Computed values

We ran r²SCAN on HSE06 geometries on Rh on C's site in C (Fd-3m) (charge 0, spin 1/2, about C3v symmetry, nucleus: C with 3 C at 1.48 to 1.52 Å and 1 Rh at 1.83 Å, 3.09 Å from the atom with the most spin, mean of 3 alike) (remark: in a test radical the isotropic part was over 25% off the all-electron value) and found that its A_iso(¹³C) is 1.59 MHz and its dipolar ¹³C hyperfine coupling constant T (A∥ = a_iso + 2T) is 2.99 MHz.
We ran HSE06 hybrid DFT on O on C's site next to Si on C's site in 4H-SiC (P63mc) (4H polytype, charge +1, spin 1/2, on the hexagonal site of C and the quasi-cubic site of C, about Cs symmetry, nucleus: C with 4 Si at 1.88 to 1.89 Å, 4.64 Å from the atom with the most spin) (remark: this charge is never the stable one) and found that its A_iso(¹³C) is 16.1 MHz, its dipolar ¹³C hyperfine coupling constant T (A∥ = a_iso + 2T) is 1.39 MHz, its Voronoi spin population of the atom is 0.015 electrons, its atomic s spin population ρs (PAW sphere) is 0.002 electrons and its net p-electron spin within the atom's projector augmented-wave sphere is 0.007 electrons.